Simulation summary

When Co$_{2}$ZrLaSi$_{2}$ (P$\bar{3}$m1) is calculated with PBEsol, the density of states within about 0.4 eV of the Fermi level is 0.814 states/eV per atom.

We ran MS2 on NaPoSeS (I$\bar{4}$m2) (1 + 1 superlattice) (remark: doubtful) and found that its density of states within about 0.4 eV of the Fermi level is 0.256 states/eV per atom.